DFT results

gaseous TaO(OH)2, name: dihydroxooxotantalum by B2GP-PLYP-D3(BJ)//ωB97X-D3(BJ) (remark: not checked against measurements) => ionisation energy (vertical) 8.18 eV, adiabatic ionization potential 7.69 eV, vertical electron affinity (VEA) 1.03 eV, EA (adiabatic) 1.16 eV, VDE of the anion 1.26 eV
gaseous TiCl3(NEt2), name: trichloro(diethylamido)titanium by PBE0-D3(BJ)//ωB97X-D3(BJ) (remark: not checked against measurements) => ionisation energy (vertical) 9.03 eV, vertical electron affinity (VEA) 1.51 eV, EA (adiabatic) 2.07 eV, VDE of the anion 2.46 eV
gaseous GaMeI2, name: diiodo(methyl)gallium by B2GP-PLYP-D3(BJ)//ωB97X-D3(BJ) => ionisation energy (vertical) 9.28 eV
gaseous MoF(OH), name: fluoro(hydroxo)molybdenum by r²SCAN-D4//ωB97X-D3(BJ) (remark: not checked against measurements) => ionisation energy (vertical) 8.34 eV, adiabatic ionization potential 7.82 eV, vertical electron affinity (VEA) 0.57 eV
gaseous ZrMe4, name: tetramethylzirconium by PBE0-D3(BJ)//ωB97X-D3(BJ) (remark: not checked against measurements) => ionisation energy (vertical) 9.07 eV, adiabatic ionization potential 8.46 eV, EA (adiabatic) 0.01 eV, VDE of the anion 0.62 eV
gaseous NbI5, name: niobium pentaiodide by B2GP-PLYP-D3(BJ)//ωB97X-D3(BJ) (remark: not checked against measurements; includes a large, rough spin-orbit shift) => ionisation energy (vertical) 8.46 eV
gaseous Ir(CO)(PH3), name: carbonyl(phosphine)iridium by ωB97M-V//ωB97X-D3(BJ) (remark: not checked against measurements) => ionisation energy (vertical) 7.65 eV
gaseous CH2F2, name: difluoromethane by PBE0-D3(BJ)//ωB97X-D3(BJ) => ionisation energy (vertical) 12.98 eV, adiabatic ionization potential 12.24 eV